DFT results

compound	symmetry	case	functional	remark	result
monoclinic HfO2	-	O-site vacancy adjacent to S replacing O (V_O–S_O), O sites with 3 Hf ligands, mean bond length 2.08 Å, and 3 Hf ligands, mean bond length 2.08 Å, net spin moment 1 μB when the charge is +3 and 0 μB when it is +2, metastable geometry at charge +2	r2SCAN meta-GGA	it has rearranged away from the named sites; one charge is never the lowest (negative U); such energies were too low in their lab check	vertical emission energy if radiative (electron capture at charge +3) 3.04 eV
GaN	-	Mn replacing Ga adjacent to F replacing N (Mn_Ga–F_N), total magnetic moment 4 μB for q = +2 and 5 μB for q = +1	HISS	such values missed their lab check	vertical emission energy if radiative (electron capture at charge +2) 2.40 eV; vertical photoionization energy (electron release from charge +1) 4.02 eV; vertical photoionization energy (hole release from charge +2) 1.66 eV
ordered Hf0.5Zr0.5O2	Pc	S replacing O (S_O), O site, CN = 2 Hf + 1 Zr, ⟨d⟩ = 2.11 Å, M = 1 μB (q = +3) and 0 μB (q = +2), metastable geometry for q = +3	r2SCAN meta-GGA	one charge is never the lowest (negative U); one charge would lose its carrier to a band; such energies were too low in their lab check	vertical emission energy if radiative (electron capture at charge +3) 3.59 eV
Si	-	C interstitial (C_i), total magnetic moment 1 μB for q = +1 and 0 μB for q = 0	DD-r2SCAN	such values missed their lab check	vertical emission energy if radiative (electron capture at charge +1) 0.72 eV; vertical photoionization energy (electron release from charge 0) 0.92 eV; vertical emission energy if radiative (hole capture at charge 0) 0.23 eV; vertical photoionization energy (hole release from charge +1) 0.43 eV
wurtzite AlN	P63mc	P on N's site, net spin 0 μB at charge +4 and 1 μB at charge +3	r2SCAN meta-GGA	it has rearranged away from the named sites; the same atoms are lower as another defect; an unsure charge correction; one charge would lose its carrier to a band; such energies were too low in their lab check	vertical emission energy if radiative (electron capture at charge +4) 3.01 eV; vertical photoionization energy (hole release from charge +4) 1.90 eV
β-Si3N4	P63/m	vacancy of N next to interstitial H, on the N site with 3 Si neighbours at a mean 1.73 Å, net spin 1 μB at charge +1 and 0 μB at charge 0, in a metastable form at charge +1	HISS	one charge is never the lowest (negative U); such values missed their lab check	vertical emission energy if radiative (electron capture at charge +1) 3.42 eV; vertical photoionization energy (hole release from charge +1) 3.21 eV
GaP	-	Pt replacing Ga (Pt_Ga), total magnetic moment 1 μB for q = 0 and 0 μB for q = -1	DD-r2SCAN	the spin is unsure; a lower electronic state was found; such values missed their lab check	vertical emission energy if radiative (electron capture at charge 0) 1.20 eV; vertical photoionization energy (electron release from charge -1) 1.60 eV; vertical emission energy if radiative (hole capture at charge -1) 0.76 eV; vertical photoionization energy (hole release from charge 0) 1.15 eV
InGaZnO4	P2/m	In-site vacancy adjacent to Al replacing Zn (V_In–Al_Zn), cations ordered, In site, first shell of 6 O with mean distance 2.19 Å, m_tot = 1 μB at q = -1 and 0 μB at q = -2	DD-r2SCAN	such values missed their lab check	vertical emission energy if radiative (electron capture at charge -1) 0.81 eV; vertical photoionization energy (electron release from charge -2) 3.29 eV; vertical emission energy if radiative (hole capture at charge -2) 0.79 eV; vertical photoionization energy (hole release from charge -1) 3.27 eV
β-Ga2O3	C2/m	interstitial H next to interstitial O, net spin 1 μB at charge +2 and 0 μB at charge +1	r2SCAN meta-GGA	the pair isn't bound at some charges; such energies were too low in their lab check	vertical emission energy if radiative (electron capture at charge +2) 1.42 eV
θ-Al2O3	-	O-site vacancy (V_O), 3-fold Al-coordinated O site, mean distance 1.83 Å, total magnetic moment 1 μB for q = +1 and 0 μB for q = 0, metastable configuration for q = 0	r2SCAN meta-GGA	one charge is never the lowest (negative U); such energies were too low in their lab check	vertical emission energy if radiative (electron capture at charge +1) 1.52 eV; vertical photoionization energy (electron release from charge 0) 4.60 eV; vertical emission energy if radiative (hole capture at charge 0) 0.97 eV; vertical photoionization energy (hole release from charge +1) 4.05 eV
rhombohedral LaAlO3	R-3c	Ca replacing La (Ca_La), total magnetic moment 1 μB for q = 0 and 0 μB for q = -1	HISS	such values missed their lab check	vertical emission energy if radiative (electron capture at charge 0) 4.18 eV; vertical photoionization energy (hole release from charge 0) 1.98 eV
monoclinic ZrO2	P21/c	interstitial N, net spin 1 μB at charge +4 and 0 μB at charge +3, in a metastable form at charge +3	r2SCAN meta-GGA	one charge is never the lowest (negative U); such energies were too low in their lab check	vertical emission energy if radiative (electron capture at charge +4) 2.38 eV